Computed values

Within r2SCAN+rVV10, one HF molecule in amorphous GeSe2 (at one cell's bottleneck, in a ring of 13 Ge and 13 Se atoms, centred 2.9 Å from the nearest atom of the undisturbed glass, closest contact H to Se 2.40 Å, at the transition state) (remark: a learned potential made the glass) is found to have a net Bader charge on the molecule of -0.07 e, a bond length of the molecule of 0.943 Å, a max. atomic displ. (host atoms) of 0.18 Å and a strain energy E_strain of the host glass of 0.05 eV.
Within r2SCAN+rVV10, one triplet O2 molecule in amorphous CaMgSi2O6 (at one cell's lowest site, centred 2.45 Å from the nearest atom of the undisturbed glass, closest contact O to O 2.63 Å, at rest) (remark: a learned potential made the glass; the search can miss sites where the gas takes an electron or reacts) is found to have a net Bader charge on the molecule of -0.09 e, a fraction of the free-molecule spin retained on the molecule of 0.96, a bond length of the molecule of 1.228 Å, a max. atomic displ. (host atoms) of 0.28 Å and a strain energy E_strain of the host glass of 0.13 eV.
One H2 molecule in amorphous LaAlO3 (at one cell's bottleneck, in a ring of 1 Al, 3 La and 4 O atoms, centred 1.83 Å from the nearest atom of the undisturbed glass, closest contact H to O 1.89 Å, at the transition state) was studied in r2SCAN+rVV10 (remark: a learned potential made the glass; for the intact gas, which may also react with the glass; a lower path may be missing), where its net Bader charge on the molecule equals -0.04 e, its bond length of the molecule equals 0.757 Å, its max. atomic displ. (host atoms) equals 0.50 Å and its strain energy E_strain of the host glass equals 0.69 eV.
One triplet O2 molecule in MgSiO₃ glass (at one cell's bottleneck, in a ring of 2 Mg, 4 Si and 6 O atoms, centred 1.97 Å from the nearest atom of the undisturbed glass, closest contact O to O 2.25 Å, at the transition state) was studied in r2SCAN+rVV10 (remark: a learned potential made the glass; bonds of the glass change; the search can miss sites where the gas takes an electron or reacts; a lower path may be missing), where its net Bader charge on the molecule equals -0.24 e, its fraction of the free-molecule spin retained on the molecule equals 0.90, its bond length of the molecule equals 1.237 Å, its max. atomic displ. (host atoms) equals 0.51 Å and its strain energy E_strain of the host glass equals 1.10 eV.
Within r2SCAN+rVV10, one N2 molecule in amorphous silicon nitride with excess silicon and 13 at.% incorporated H (SiN:H, simulated as Si₅₂N₅₆H₁₆) (at one cell's bottleneck, in a ring of 8 Si and 6 N atoms, centred 1.22 Å from the nearest atom of the undisturbed glass, closest contact N to H 2.03 Å, at the transition state) (remark: the glass is a bond-switching model; for the intact gas, which may also react with the glass) is found to have a net Bader charge on the molecule of -0.19 e, a bond length of the molecule of 1.118 Å, a max. atomic displ. (host atoms) of 1.63 Å and a strain energy E_strain of the host glass of 1.26 eV.
Within r2SCAN+rVV10, one H2O molecule in GeSe glass (at the transition state in the bottleneck of one simulation cell, centered 1.98 Å from the nearest atom of the unperturbed glass, shortest contact H···Se 2.06 Å) (remark: a learned potential made the glass; a lower path may be missing) is found to have a net Bader charge on the molecule of -0.07 e, a greatest distance between bonded atoms of the molecule of 0.990 Å, a max. atomic displ. (host atoms) of 1.06 Å and a strain energy E_strain of the host glass of 0.74 eV.
One H2 molecule in amorphous Hf2Si2O5N2 (at one cell's bottleneck, in a ring of 3 Hf, 2 Si, 2 N and 3 O atoms, centred 1.61 Å from the nearest atom of the undisturbed glass, closest contact H to O 1.75 Å, at the transition state) was studied in r2SCAN+rVV10 (remark: a learned potential made the glass), where its net Bader charge on the molecule equals -0.03 e, its bond length of the molecule equals 0.759 Å, its max. atomic displ. (host atoms) equals 0.71 Å and its strain energy E_strain of the host glass equals 0.59 eV.
One H2 molecule in amorphous SnO2 (at one cell's lowest site, centred 1.91 Å from the nearest atom of the undisturbed glass, closest contact H to O 1.84 Å, at rest) was studied in r2SCAN+rVV10 (remark: a learned potential made the glass; for the intact gas, which may also react with the glass), where its net Bader charge on the molecule equals 0.00 e, its bond length of the molecule equals 0.756 Å, its max. atomic displ. (host atoms) equals 0.48 Å and its strain energy E_strain of the host glass equals 0.19 eV.
One H2O molecule in Nb₂O₅ glass (at one cell's bottleneck, in a ring of 8 Nb and 8 O atoms, centred 2.13 Å from the nearest atom of the undisturbed glass, closest contact H to O 1.68 Å, at the transition state) was studied in r2SCAN+rVV10 (remark: a learned potential made the glass; for the intact gas, which may also react with the glass; the energy may include a settling of the glass; a lower path may be missing), where its net Bader charge on the molecule equals 0.00 e, its greatest distance between bonded atoms of the molecule equals 0.980 Å, its max. atomic displ. (host atoms) equals 0.43 Å and its strain energy E_strain of the host glass equals 0.62 eV.